Computed values

At the AM05 level, Ir3AgCu2Al2 [Pmmm] (remark: doubtful: it includes the strain energy of another functional's geometry) shows a ΔEf of -0.29 eV/atom.
At the SevenNet-0 (machine-learned potential) level, Sc2Ir3PdSi4 [P-4m2] shows a ΔEf of -0.94 eV/atom.
At the LDA level, CsIF [I4/mmm] shows a ΔEf of -2.10 eV/atom.
According to mBEEF, zinc tin arsenide [Ama2] (remark: doubtful: it includes the strain energy of another functional's geometry) has a ΔEf of -0.21 eV/atom. When ZnSnAs2 (I-42d) is measured, the formation enthalpy is -58.6 kJ/mol.